Computed values

With ωB97X-D3(BJ), we obtain for gaseous GaMe(tBu)⁻ (singlet, anion of: (tert-butyl)(methyl)gallium) a Hirshfeld charge on the Ga atom of -0.16 e, a Hirshfeld charge on the methyl ligand of -0.38 e and a Hirshfeld charge on the tert-butyl ligand of -0.46 e.
Calculations on the aqueous cleavage of the Ga-O bond of GaF2(H2O)-OGa(OH)2(H2O) (a cluster model of Ga2O3) by H2O2 (keeping its O-O bond) (3 further explicit waters, etchant at 1 mol/L, a path on which the metal first binds the new group) with ωB97M-V/C-PCM//B3LYP-D4 (remark: this method missed its lab check; the metal has fewer neighbors than in many solids, so may react far more easily than its film; the metal may hold too few waters; ωB97M-V's barriers on metals are below measured ones; forms with a further bridge, which can be much lower, were left out) yield a Gibbs energy barrier at 25 °C (largest rise from the reactants or any minimum reached first) of 54.4 kJ/mol and a log10 of the Eyring rate per bond in s⁻¹ (25 °C, 1 mol/L of etchant) of 3.3.
With r2SCAN with semicore states, we obtain for an O atom (bonded to 2 In and 1 Zn at 1.85 to 2.10 Å) in a-InGaZnO4 at a low density of 5.53 g/cm³ (defect-free quenched configuration #2) (remark: such values missed their lab check; a learned potential made the glass) a quadrupole coupling C_Q of ¹⁷O of 3.90 MHz.
With DD-RSH-CAM, we obtain for a Pd-for-Hf substitution in polar orthorhombic HfO2 (space group Pca2_1, No. 29) a lowest stable charge of -4 e.